DFT results

Compound; Space group; Theory; Calculated band gap [eV]
TaPtAl; F-43m; BEEF-vdW; 0.58
Mg3ZnGe2O8; R-3m; BLYP; 2.67